DFT results

* orthorhombic Al₂BP₃ (Imm2): rMS-RPBEl atomic volume 17.6 A^3/atom
* orthorhombic HgZnAu₄Cd₂Ba₂ (C222): PET-MAD-S 1.6 (machine-learned potential) atomic volume 25.2 A^3/atom